Computed values

Task: estimate the r²SCAN result for La3Ni3Ir [Cmcm].
Answer: density of states at the Fermi energy 0.70 per eV per atom